Calculations on CrO(PO4) in Pnma with r²SCAN+U yield a bulk modulus divided by modulus of rigidity of 1.21, a longitudinal acoustic velocity of 5.08 km s⁻¹, a sound velocity v_T (shear mode) of 3.19 km s⁻¹, an average sound speed v_avg of 3.51 km s⁻¹, a Debye temperature θ_D of 457 K and a minimum lattice thermal conductivity of 1.2 W/(m K).

With DFT-r2SCAN, we obtain for Ca2Nb2O7 in P21 a bulk modulus divided by modulus of rigidity of 1.83, a longitudinal acoustic velocity of 6.92 km s⁻¹, a sound velocity v_T (shear mode) of 3.89 km s⁻¹, an average sound speed v_avg of 4.33 km s⁻¹, a Debye temperature θ_D of 552 K and a minimum lattice thermal conductivity of 1.5 W/(m K).